| Formula | Space group | System | Theory | Remark | Result |
|---|---|---|---|---|---|
| θ-Al2O3 | C2/m | interstitial H, in its lowest form at each charge | HSE | not checked against measurements | P_min (q = -1, EF at VBM), lowest principal value of the elastic dipole tensor Pij (P > 0 for expansion) 2.1 eV; middle eigenvalue of the elastic dipole tensor, charge state -1, EF at the valence band maximum (positive for lattice expansion) 6.6 eV; most positive principal value of the elastic dipole tensor for charge state -1, Fermi level pinned at the VBM (positive for an expansive defect) 12.4 eV |
| isolated neutral Hg–Bi diatomic system | - | lowest-energy state found, ratio of the interatomic potential to the unscreened nuclear repulsion | scalar-relativistic r²SCAN | not checked against measurements | ratio of the interatomic potential to the unscreened nuclear Coulomb repulsion at 1 Å 0.00449; ratio of the interatomic potential to the unscreened nuclear Coulomb repulsion at 1.1 Å 0.00318 |
| GaN(0001) slab with its topmost Ga atoms present as 75% Ga–OH and 25% Ga–H2O | - | band of the wag of OH2 bonded to Ga (mixed with the bend of OH bonded to Ga; the higher in wavenumber of 2 such; 2 modes per cell), cell covering 1.0 square nanometres | r²SCAN+rVV10 | not checked against measurements; the slab has an unscreened polarization field | IR intensity per cell with the field normal to the surface 240 km/mol |
| the aqueous cleavage of the Hf-N bond of Hf(NH2)3-NHHf(NH2)3 (a cluster model of a nitrogen-rich nitride of Hf) by OH⁻ | - | 3 further explicit waters, etchant at 1 mol/L, hydrolysis | B3LYP-D4/C-PCM | this method missed its lab check; the metal has fewer neighbors than in many solids, so may react far more easily than its film; the metal may hold too few waters; ωB97M-V's barriers on metals are below measured ones; forms with a further bridge, which can be much lower, were left out | ΔG(lower → upper point) at T = 25 °C using the barrier-determining pair from ωB97M-V 39.2 kJ/mol |